DFT results

DFT-PBEsol gives arsenic-site selenium (next to 4 In) in orthorhombic In7GaP4As4 (Pmm2) (1 in 8) (remark: doubtful) a ΔE_sub of -0.3 eV.